First-principles data

Formula  Space group  Case  Functional  Remark  Result
amorphous indium zinc oxide with an atomic In:Zn ratio of 1:3  -  O atom (bonded to 2 In and 2 Zn; 2.75 Å from the defect) at an O vacancy holding one H (charge -1; as H on metal; the missing O was bonded to 4 Zn; nearest metals Zn at 1.3 Å, Zn at 1.7 Å, Zn at 1.7 Å, Zn at 2.8 Å and In at 3.3 Å)  r²SCAN  not checked against measurements; a learned potential made the glass; it may ionize in a larger cell; metals trap two of the electrons, and in HSE06 such forms are almost never as stable as charge +1; includes a lasting rearrangement of the glass; without the cell's charged background, about 0.2 eV higher per unit of positive charge; with the core hole its sign may differ  initial-state contribution to the O 1s binding energy shift from the average over O atoms in the defect-free film -0.21 eV; change in the atom's initial-state O 1s binding energy on introducing the defect 0.00 eV
*BCl3 → *BCl2 + *Cl over Ru(0001)  -  -  r2SCAN+rVV10//rev-vdW-DF2  the same calculation in rev-vdW-DF2 missed its lab check  forward barrier E_a,fwd, referenced to the adsorbed reactant 0.02 eV; E_a,app (from the gas-phase reactant) -2.01 eV
monoclinic hafnium dioxide  P21/c, #14  carbon replacing oxygen paired with fluorine replacing oxygen (CO–FO), charge +2, spin 1/2, on the O site with 3 Hf at a mean 2.08 Å and the O site with 3 Hf at a mean 2.08 Å, about C1 symmetry, nucleus: C with 1 O at 1.45 Å and 2 Hf at 2.18 to 2.20 Å, part of the defect and with the most spin  r2SCAN on HSE06 geometries  in a test radical the isotropic part was over 25% off the all-electron value  isotropic ¹³C hyperfine coupling constant 166 MHz; axial component b of the carbon-13 hyperfine tensor (A∥ = a + 2b) 66.1 MHz
antipolar orthorhombic (Pbca) HfO2 with Si on 3.12% of the cation sites and uncompensated vacancies on 1.56% of the O sites  -  stress-free, one quasi-random Hf31SiO63 cell  GGA-PBEsol  not checked against measurements  relative energy (polar Pca2_1 phase = 0) -10.9 meV per formula unit
ZnInGaO4 (IGZO)  R3m, #160  tungsten replacing gallium (WGa), ordered model, charge +3, no free-carrier scattering, averaged over directions  HSE06 (partly with r2SCAN force constants) + T-matrix and Boltzmann transport  the same calculation in r2SCAN missed its lab check on dopants that give free carriers; the defect's scattering is probably a little low; the real, disordered material conducts heat much less well  defect concentration for a 10% reduction in lattice thermal conductivity at 300 K 2e+19 per cm³; defect concentration for a 50% reduction in lattice thermal conductivity at 300 K 3.5e+20 per cm³
2H-MoTe2  P63/mmc  Ru on Mo's site  DD-RSH-CAM  less sure for a partly filled d or f shell  charge-state transition level (+/0) referenced to the VBM 0.39 eV; charge-state transition level (+/0) under the CBM 0.75 eV
gaseous PtBr2  -  name: platinum dibromide  B2GP-PLYP-D3(BJ)//ωB97X-D3(BJ)  not checked against measurements; a ground state's spin is unsure  ionization energy (adiabatic) 9.88 eV
a-SiO2 (4.1 OH/nm²)  -  reaction [C4H10O2Si]H* + MoCl5 → [C4H10O2Si]MoCl4* + HCl at a full inhibitor layer of butyltrihydroxysilane (bound by Si(nBu)(OH)3 + H* → SiC4H11O2* + H2O; 2.8 per nm²), less one molecule per cell,, 1.45 nm² cell, gas at 10 Pa  transition-state theory on HSE06-D3(BJ)//r2SCAN+rVV10  not checked against measurements; an unconfirmed saddle; one patch of a glass that a learned potential made; the slab has a lower form; with estimated vibrations  Arrhenius activation energy of the surface reaction starting from the adsorbed state at 400 °C 1.16 eV; log10 of the forward rate constant from the adsorbed state (s⁻¹) at 400 °C 5.9; log10 of the fraction of impinging molecules that react at 400 °C -2.2
otherwise clean 1 ML Ge/Si(001)-(2×1)  -  reaction GeH2* → GeH* + H* (decomposition of an adsorbed fragment; the group's H moves to a surface Ge atom that is two bonds from its site) bridging the two atoms of one dimer (Ge and Ge), 2.36 nm² cell  r2SCAN+rVV10  not checked against measurements; a state with two lone dangling bonds may have a lower, spin-polarized form  reaction energy (ΔE_rxn) -0.08 eV
diamond cubic Si  Fd-3m  vacancy of Si next to interstitial O, net spin 0 μB at charge 0 and 1 μB at charge -1  DD-r2SCAN  such barriers missed their lab check, and real ones can be far lower  classical electron capture barrier at charge 0 from the configuration coordinate diagram 0.06 eV; Marcus activation energy for electron capture by the defect in charge state 0 0.08 eV; Marcus barrier height for hole trapping at the defect with charge -1 0.84 eV
Cu_Ni substitutional defect at the (011) twin boundary in MnP-type NiSi  -  one solute atom per 0.66 nm²  r²SCAN  not checked against measurements  min E_seg vs. substitutional solute in bulk NiSi (E_seg < 0: segregation favored) -0.30 eV
interstitial hydrogen in amorphous indium zinc oxide (In:Zn = 5:1)  -  174-atom sample no. 5, Fermi level at the conduction band minimum, against ½H2  r²SCAN  a learned potential made the glass; not checked against measurements; the trap may ionise in a larger cell; includes a lasting rearrangement of the glass  formation energy of a hydroxyl with two nearby trapped electrons at the most stable site in charge state -1 0.09 eV
amorphous Al2O3 on amorphous In3GaZn2O8  -  O atom (bonded to 2 Al at 1.72 to 1.93 Å and 1 In at 2.11 Å; 2.4 Å from the defect's centre; 0.9 Å into the amorphous Al2O3 from the interface) at an O vacancy (charge +2; 0.1 Å into the amorphous In3GaZn2O8 from the interface) in a stack  PBEsol ΔSCF on HSE06 geometries  atoms' shifts narrowly missed their lab check; one small model of the interface; includes a wider rearrangement of the stack; atoms move off their sites; includes this model's interface dipole  O 1s XPS peak shift toward higher binding energy from the average position inside the amorphous In3GaZn2O8 before the defect is introduced 0.75 eV; initial-state term of the O 1s XPS chemical shift, measured from the mean peak position within the amorphous In3GaZn2O8 layer of the model without the defect -0.14 eV; total minus initial-state O 1s BE shift, both measured from the mean line inside the amorphous In3GaZn2O8 with the defect absent 0.89 eV
layered hexagonal (held flat) AlN  -  clamped to the wurtzite phase's (0001) plane at +2% biaxial strain  DFT-LDA  not checked against measurements  ΔE vs. wurtzite film 252.0 meV per formula unit
MoO2(CH3)F(a) → MoO2F(a) + CH3(a) on the molybdenum (110) surface  -  -  harmonic transition-state theory on rev-vdW-DF2  this method missed its lab check on barriers  log10 k_fwd (s⁻¹) at 200 °C 10.7; log10 k_fwd (s⁻¹) at 300 °C 11.2; log10 k_fwd (s⁻¹) at 400 °C 11.5; log₁₀(k_−1/s⁻¹), reverse step, per site with θ = 1 for each reacting adsorbate, T = 300 °C 5.3
gas-phase dissociative ionization e⁻ + SeMe(vinyl) → SeMe⁺ + C2H3 + 2 e⁻  -  -  CCSD(T)//ωB97X-D3(BJ)  not checked against measurements  thermochemical threshold at 0 K 11.98 eV
gas-phase reaction In(guan) → In + guan  -  guan: N,N'-diisopropyl-2-dimethylamidoguanidinato  a collision-limit estimate on r2SCAN-D4//PBE0-D3(BJ)  not checked against measurements; spin-orbit coupling is treated only roughly  common logarithm of an upper bound on the high-pressure-limit rate constant in s⁻¹ at 200 °C -16.8; common logarithm of an upper bound on the high-pressure-limit rate constant in s⁻¹ at 300 °C -10.9; common logarithm of an upper bound on the high-pressure-limit rate constant in s⁻¹ at 400 °C -6.7
gas-phase reaction GeMe3(NCO) → GeMe3 + NCO  -  -  CCSD(T)//PBE0-D3(BJ)  not checked against measurements  bond dissociation enthalpy at 298 K 443.9 kJ mol⁻¹
COOH* → CO* + OH* on Si-terminated Mo5Si3(110)  -  -  optB88-vdW//rev-vdW-DF2  not checked against measurements  reaction energy for separately adsorbed reactants and products -1.07 eV
*IrHCl2 → *IrCl2 + *H over Ir(111)  -  -  harmonic transition-state theory on r2SCAN+rVV10//rev-vdW-DF2  the same calculation in rev-vdW-DF2 missed its lab check on barriers; a bond is so stretched that an adsorbate may be little more than its pieces  log₁₀(k_−1/s⁻¹), reverse step, per site with θ = 1 for each reacting adsorbate, T = 300 °C 10.3
amorphous indium gallium zinc oxide with an atomic ratio of In:Ga:Zn = 3:1:2  -  O atom (neighbours Zn at 2.00 Å (which has 4 O), In at 2.13 Å (5 O), In at 2.14 Å (6 O); H at 2.27 Å; 2.27 Å from the defect) at interstitial H (charge 0; as H on metal; nearest metals Zn at 1.9 Å, In at 2.1 Å, In at 2.4 Å, Zn at 2.8 Å and In at 3.3 Å)  LAK on r2SCAN geometries  a learned potential made the glass; the structure isn't a minimum in HSE06; this form is never the stable one in HSE06  oxygen-17 isotropic hyperfine coupling (HFC) -44.0 MHz; ¹⁷O hyperfine coupling A_xx (smallest-magnitude principal value) -16.0 MHz; ¹⁷O hyperfine coupling A_yy (intermediate-magnitude principal value) -16.0 MHz; largest-magnitude principal component of the oxygen-17 hyperfine interaction -101 MHz
amorphous indium gallium zinc oxide with an atomic ratio of In:Ga:Zn = 4:2:3  -  O atom (neighbours Ga at 1.90 Å (which has 3 O), In at 2.07 Å (5 O), In at 2.33 Å (6 O), In at 2.40 Å (5 O); 2.42 Å from the defect) at an O vacancy (charge 0; the missing O was bonded to 2 In and 1 Ga; nearest metals Ga at 1.6 Å, In at 1.8 Å, In at 1.9 Å, In at 3.1 Å and Ga at 3.3 Å)  r2SCAN with half a core hole  such values missed their lab check; a learned potential made the glass  O K-edge absorption onset shift relative to the same atom without the defect -0.55 eV; change in oxygen K-edge X-ray absorption centroid energy from that of the same atom without the defect -0.35 eV
β-Si3N4(0001) slab terminated by 6.0 NH2 and 6.0 NH per square nanometer of surface  -  C atom (in C12H27HfO3; bonded to 3 H and C; one of 9 alike) of the adsorbed product of the step N-H* + Hf(OtBu)4 → N-Hf(OtBu)3* + tBuOH, coverage 0.67 per nm²  r2SCAN ΔSCF on r2SCAN+rVV10 geometries  its lab check passed, but had no case like this; the product may have lower forms  binding energy E_b of the carbon 1s level with respect to the vacuum level of the surface without adsorbates (calibrated to one measured line) 288.95 eV
aqueous [La(C2O4)(H2O)6]⁺ ion  -  dodecahedral, singlet, ligand bound by 2 carboxyl O; ligand, in any protonation state: oxalate  ωB97M-V/SMD//B3LYP-D4 with 12 explicit outer waters  -  total IAO charge on the outer water molecules 0.44 e
an isolated pair of neutral N and Pt atoms  -  lowest electronic state found, head-on collision, by centre-of-mass energy  scalar-relativistic Hartree-Fock  not checked against measurements; lacks spin-orbit coupling, which matters here  distance of closest approach r_0 at E = 3 eV 1.456 Å; distance of closest approach r_0 at E = 10 eV 1.269 Å; distance of closest approach r_0 at E = 30 eV 1.083 Å; distance of closest approach r_0 at E = 100 eV 0.864 Å
(2×1) phase of H-covered Ge(001)  -  band of the antisymmetric Ge-H stretch of GeH2 bonded to two Ge (2 modes per cell) at the reacting site before the step H* + H* → H2(g) (with both atoms from the first of two neighbouring top atoms that aren't dimerised (GeH-H and GeH-H); each site atom also has an outer H), 2.6 nm² cell  GGA-PBEsol  -  intensity-weighted centroid of the harmonic frequencies 2032 cm-1
In(acac)3 adsorbed on bare bixbyite In2O3(111)  -  coverage 0.56 per nm², intact  r2SCAN+rVV10  not checked against measurements; partly dissociated, with a bond stretched by over 18%  energy of adsorption, negative when adsorption is favorable -3.31 eV
interstitial H near the interface of amorphous HfO2 on monolayer WS2  -  0.4 Å into the monolayer WS2 from interface 2, bonded to 1 O at charge +1, bonded to 1 Hf at charge -1  HISS  one site in one model; one charge is only metastable; the same calculation in HSE06 missed its lab check  Fermi level at the +1/0 charge-state crossover, relative to the monolayer WS2 VBM 4.52 eV; Fermi level at the +1/-1 charge-state crossover, relative to the monolayer WS2 VBM 2.79 eV
amorphous indium gallium zinc oxide with an atomic ratio of In:Ga:Zn = 2:1:2  -  O atom (bonded to 2 Ga and 1 Zn; 3.00 Å from the defect) at an O vacancy holding one H (charge +1; as H on metal; the missing O was bonded to 1 In, 1 Ga and 2 Zn; nearest metals Zn at 2.0 Å, Zn at 2.0 Å, Ga at 2.2 Å, In at 2.9 Å and Zn at 3.1 Å)  r²SCAN  such values missed their lab check; a learned potential made the glass; includes a lasting rearrangement of the glass  electric quadrupole coupling constant C_Q of the O-17 nucleus 5.55 MHz; EFG asymmetry parameter η 0.35
TiO2 in its rutile form  -  (110) film at 0% biaxial strain, space group I212121, the ideal rutile cell's axes a ≤ b, single domain at 0 K and fixed strain  GGA-PBEsol  the same calculation in r2SCAN+rVV10 missed its lab check; its symmetry isn't settled; undoped rutile TiO2 comes out much too soft  out-of-plane dielectric constant between fields of ±1 MV/cm 225; induced polarization along the film normal at E = 1 MV/cm 19.83 μC cm⁻²; energy stored per unit volume at a through-thickness field of 1 MV/cm 7.53 J/cm³
pair of neutral Be and Xe atoms in vacuum  -  lowest electronic state found, relative to the separate atoms  scalar-relativistic MP2  not checked against measurements  pair potential V(r) at r = 0.125 Å 9845.5 eV; pair potential V(r) at r = 0.15 Å 7196.6 eV; pair potential V(r) at r = 0.2 Å 4243.2 eV; pair potential V(r) at r = 0.25 Å 2671.3 eV; pair potential V(r) at r = 0.3 Å 1769.4 eV; pair potential V(r) at r = 0.35 Å 1232.4 eV
one Al atom on free-standing monolayer 1H-WSe2 with O in place of one Se of the upper face  -  where it lands from above  r2SCAN+rVV10  the spin state depends on the k-mesh  local magnetic moment on the Al atom from Hirshfeld partitioning 0.00 μB; N↑ − N↓ 1 μB